Calculated properties

Formula	Symmetry	System	Theory	Remark	Ionization potential [eV]
BaMoO4(101) surface	#141	terminated by Ba over 2 O, from the bulk band edges	r²SCAN	-	5.86
Ca6MoO8(001) surface	#139	terminated by O over Ca4O2, from the bulk band edges	HSE	-	2.97
MgZnSe2(010) surface	#26	terminated by ZnSe over MgSe, from the bulk band edges	HSE	-	6.86
Mg3ZnSe4(110) surface	#215	terminated by Mg2Se2 over MgZnSe2, from the bulk band edges	HSE	-	6.64
Ca4SiN4(10-1) surface	#14	terminated by Si over N, from the bulk band edges	HSE	-	4.36
Ag2CdSiSe3S(001) surface	#8	terminated by a half-occupied layer of Ag over Se, from the bulk band edges	HSE	-	5.53
BaLaBS4(10-1) surface	#11	terminated by La over 2 S, from the bulk band edges	HSE	-	4.75
Hg2Cd3SeS4(001) surface	#119	terminated by a half-occupied layer of Hg over S, from the bulk band edges	r²SCAN+rVV10	-	5.67
Pb2UTeO8(100) surface	#14	terminated by a half-occupied layer of Pb over 2 O, from the bulk band edges	r²SCAN	-	5.36
Cs2WS4(101) surface	#62	terminated by 2 S over Cs, from the bulk band edges	HSE	-	6.01
Dy3InS6(110) surface	#58	terminated by In2S3 (out of In2S4) over S, from the bulk band edges	HSE	4f levels left out	6.83
CaZrSiO5	C2/c	(110) surface, ending in O over CaSiO, O and O, from the bulk band edges	HSE	-	7.90